First-principles data

* Ga2Al4AsSb5 in C2, neutral antimony monovacancy (site 1 of 5), 36-atom supercell, referenced to the pure elements: r²SCAN energy of formation 3.56 eV
* Mn3Fe8Si5 in Pm-3m, neutral antisite silicon on the iron sublattice, 32-atom supercell, referenced to the pure elements: optPBE-vdW (remark: doubtful: it includes the strain energy of another functional's geometry) energy of formation 2.26 eV